Simulation summary

| formula | method | segregation energy per point defect [eV] |
|---|---|---|
| Σ5 twist (100) grain boundary in Cu with S in hole 2 and S in hole 3 and C for its roomy atom and its tight atom taken out | r2SCAN+rVV10 (VASP, on a learned potential's structure, mesh ang: 32) | -0.25 |